Calculated properties

According to harmonic transition-state theory on rev-vdW-DF2, the surface reaction CH3C(O)NCH2* + O* ⟶ CH3C(O)NCH* + OH* on the Co(0001) slab (remark: this method missed its lab check on barriers) has a common logarithm of the rate constant of the forward reaction in s⁻¹ per site, at 200 °C and unit coverages of 2.8, a common logarithm of the rate constant of the forward reaction in s⁻¹ per site, at 300 °C and unit coverages of 4.6, a common logarithm of the rate constant of the forward reaction in s⁻¹ per site, at 400 °C and unit coverages of 5.9 and a common logarithm of the rate constant of the back reaction in s⁻¹ per site, at 300 °C and unit coverages of 6.0.
At the DFT-r2SCAN level, interstitial Zr in zinc-blende SiGe (space group F-43m) (an ordered alloy, in the lowest form on its migration path) (remark: a doubtful electronic state; not checked against measurements) shows a P_min (q = 0), lowest principal value of the elastic dipole tensor Pij (P > 0 for expansion) of 8.1 eV, an intermediate eigenvalue of the elastic dipole tensor in charge state 0 (positive for lattice expansion) of 9.3 eV and a largest principal value of the elastic dipole tensor in charge state 0 (positive for lattice expansion) of 9.3 eV.
According to r²SCAN + spin-orbit coupling + Boltzmann transport with a constant mean free path, Pd3B (space group Pnma, #62) (r2SCAN-relaxed structure, c < a < b) (remark: the same calculation in r2SCAN missed its lab check) has a weak-field ordinary Hall coefficient at 295 K with the magnetic field along the a axis of 0.571 ×10⁻¹⁰ m³/C, a low-field ordinary Hall constant at 295 K for a field applied along the b direction (positive if hole-like) of 0.892 ×10⁻¹⁰ m³/C, an ordinary part of the weak-field Hall coefficient at 295 K for H//c (RH < 0 if electron-like) of -5.37 ×10⁻¹⁰ m³/C and an ordinary ⟨RH⟩ (295 K, B → 0, orientation average) of -1.30 ×10⁻¹⁰ m³/C.
At the CCSD(T)-corrected RPA+rSE//r²SCAN+rVV10 level, acetic acid adsorbed on bare α-quartz SiO2(0001), closed by siloxane bridges (coverage 0.70 per nm², intact) (remark: not checked against measurements) shows an adsorption energy (negative if bound) of -0.32 eV.
According to r²SCAN-D4//ωB97X-D3(BJ), the PF3⁻ + RuH(PF3) fragmentation channel in DEA to gaseous RuH(PF3)2 (remark: not checked against measurements) has a thermodynamic threshold (T = 0 K) of 2.02 eV.
At the DFT-r2SCAN level, an O atom (bonded to 1 Ga and 2 Zn; 3.07 Å from the defect) at an O vacancy (charge 0; the missing O was bonded to 2 Ga and 1 Zn; nearest metals Ga at 1.5 Å, Ga at 1.7 Å, Zn at 2.2 Å, Ga at 3.2 Å and Ga at 3.3 Å) in amorphous gallium zinc oxide with an atomic Ga:Zn ratio of 2:1 (remark: such values missed their lab check; a learned potential made the glass) shows a ¹⁷O quadrupolar coupling constant C_Q of 5.16 MHz and a η (EFG) of 0.77.
According to transition-state theory on rev-vdW-DF2//r²SCAN+rVV10, the reaction Si (adatom) + Al (top layer) → Si (top layer) + Al (adatom) (an adatom's exchange into the top layer) on clean (10-10) surface of AlN (1.23 nm² surface cell) (remark: not checked against measurements) has a decadic logarithm of the kinetic constant for passing over the barrier, k in s⁻¹, at 1100 °C of 7.0, a decadic logarithm of the kinetic constant for passing over the barrier, k in s⁻¹, at 1350 °C of 7.9 and a decadic logarithm of the kinetic constant for passing over the barrier, k in s⁻¹, at 1600 °C of 8.5.
At the PBE0-D4//rev-vdW-DF2 level, solid Ir(cod)(C5H5) (P21/c molecular solid, 4 f.u. in each primitive cell, hypothetical packing borrowed from the analogous cobalt compound) (remark: the same calculation in rev-vdW-DF2 missed its lab check on differences between like compounds) shows a sublimation energy excluding zero-point and thermal contributions of 97.0 kJ/mol, an approximate solid-to-gas enthalpy change at 298 K (static energy change − 2RT) of 92.0 kJ/mol and a ΔE_disp (D4 part of the static sublimation energy) of 105.4 kJ/mol.
According to LAK on r²SCAN geometries, heavily tungsten-doped SnO2 (P42/mnm) with 3.12% tin-site substitution (8.6×10²⁰ cm⁻³) (periodic dopants in the neutral charge state, lattice vectors of the r2SCAN-relaxed undoped host, spin-orbit effects omitted) (remark: not checked against measurements) has a band velocity at EF normalised to the undoped value after correction for band folding by the dopant array of 0.98, a spectral weight of the band crossing EF after unfolding of 96 %, a W-derived fraction of the band at the Fermi level EF of 1.5 % and a projection of the pristine host band onto the atom the dopant replaces, at the Fermi surface of 1.8 %.
At the LC-ωPBE-D3(BJ)/SMD//B3LYP-D4 with no outer waters level, the aqueous conversion of [Au(C2H5NO2)(OH)(H2O)2]²⁺ (square planar, singlet, ligand bound by 1 amine N, protonated at carboxyl O) to [Au(C2H4NO2)(H2O)2]²⁺ (square planar, singlet, ligand bound by 1 amine N and 1 carboxyl O) (balanced by liquid water; ligand, in any protonation state: glycinate) (remark: not checked against measurements) shows a standard Gibbs energy difference (products − reactants) at 25 °C of -15.9 kJ/mol.
According to r²SCAN+rVV10//rev-vdW-DF2, the reaction CO* → C* + O* on Co/Si-terminated CoSi2(110) (remark: not checked against measurements) has a reaction energy for separately adsorbed reactants and products of -0.36 eV.
At the rev-vdW-DF2 level, an ordered monolayer of the alcohol C4H10O (R-OH → RO* + ½ H2, R = butyl) on bare Cu(111) (3.64 molecules per nm², 1 per cell) (remark: this kind of calculation missed its lab check; such tilts were far too large) shows a chain tilt angle from the surface normal of 51 deg.
According to RPBE + defect scattering theory, a Ge dopant on a Ni site in NiSi (space group Pnma, #62) (remark: not checked against measurements) has an orientationally averaged specific residual resistivity (dilute limit) of 19.5 μΩ cm per at.%.
According to HISS, an N dangling bond (backed by two Si) near the interface of SiO2 on Si3N4 (model 2) (1.2 Å into the amorphous Si3N4 from interface 2) (remark: one site in one model; shallow levels aren't counted) has a stable charge state at the VBM of amorphous Si3N4 of 1 e and a q at EF = E_CBM of amorphous Si3N4 of -1 e.
At the scalar-relativistic MP2 level, a free pair of neutral sodium and krypton atoms (head-on impact, CM-frame energies, lowest electronic state obtained) (remark: not checked against measurements) shows a minimum internuclear distance at a collision energy of 1000 eV of 0.4672 angstrom and a minimum internuclear distance at a collision energy of 3000 eV of 0.3059 angstrom.
According to r²SCAN+rVV10, the reaction P2(g) → P2* (adsorption of a growth species) on clean InP(110) (1.47 nm² cell) (remark: its k-points omit Γ, so the gap may be too wide) has a highest occupied level of the slab (before adsorption, relative to vacuum) of -5.62 eV, a lowest unoccupied level of the slab (before adsorption, relative to vacuum) of -3.66 eV, a highest occupied level of the slab (with the molecule adsorbed, relative to vacuum) of -5.64 eV and a lowest unoccupied level of the slab (with the molecule adsorbed, relative to vacuum) of -4.10 eV.
According to DFT-HSE06, Fe on C's site in C (space group Fd-3m) (neutral) (remark: from a small supercell, whose images affect the defect strongly) has a distance between Fe and its 4 nearest C neighbours of 1.73 angstrom and a Fe–C stretching force constant for the 4 nearest C neighbors of 29.7 eV/Å².
According to r²SCAN+rVV10//rev-vdW-DF2, splitting of chemisorbed SiF3 into adsorbed SiF2 and a fluorine adatom on Si-terminated NiSi2(111) (remark: the same calculation in rev-vdW-DF2 missed its lab check) has a transition-state energy relative to the adsorbed reactant of 1.07 eV.
At the ωB97M-V/C-PCM//B3LYP-D4 level, the aqueous oxidation of the Si-C bond of Si(OH)3-CH2SiH3 (a cluster model of SiC or SiCO) by H2O2 with F⁻ (3 extra explicit H2O, preassociated etchant at 1 mol/L, multistep oxidation) (remark: this method missed its lab check; in ωB97M-V/SMD it lies below a neighboring minimum, so is no barrier from that side) shows a G(TS1) − G(separated reactants) for Si–O bond formation with H transfer at 25 °C of 67.6 kJ/mol.
At the B2GP-PLYP-D3(BJ)//ωB97X-D3(BJ) level, Br⁺ fragment ion production via e⁻ + RuBr2 → RuBr + Br⁺ + 2e⁻ in the gas phase (remark: not checked against measurements; includes a large, rough spin-orbit shift) shows a thermodynamic threshold (T = 0 K) of 14.97 eV.
According to r²SCAN+rVV10, an MFM capacitor at V = 0 (film: Pca21 Hf0.5Zr0.5O2 (001), both electrodes: TiN (111) with Ti termination) (8 cation planes thick, ordered alloy, rock-salt TiN strained to fit the film, abrupt single-domain model, polarization counted from cubic fluorite, polarized from bottom to top, with one O vacancy between cation planes 1 and 2 from the bottom, on a site that is fourfold in the bulk, one per 79 Å², neutral cell, planes counted from the interface that the polarization points away from) (remark: not checked against measurements; the film became distorted at an interface) has a N(EF) in cation plane 7 of 0.062 per eV per cation and a N(EF) in cation plane 8 of 0.32 per eV per cation.
According to rev-vdW-DF2, CH3C(CH)C(CH2)(CH3)O/Ru(0001) has a net atoms-in-molecules (AIM) charge of the adsorbate of -1.11 e, a work function shift on adsorption at 1 adsorbate per 1.02 nm² of -1.04 eV and a highest adsorbate normal-mode frequency (harmonic approximation) of 3023 cm⁻¹.
At the r²SCAN+rVV10 level, wurtzite GaN doped with 33.3% Sc on the cation sites ((0001) film, +3% biaxial strain, one Ga32Sc16N48 SQS) shows a mean net Bader charge of Ga of 1.63 e, a mean net Bader charge of Sc of 1.91 e and a mean net Bader charge of N of -1.73 e.
At the PBE0-D3(BJ)//ωB97X-D3(BJ) level, the gas-phase ligand exchange TaF5 + Al(CH3)2Cl → TaClF4 + Al(CH3)2F (remark: not checked against measurements) shows a ΔHr(T = 298 K) of 8.2 kJ/mol.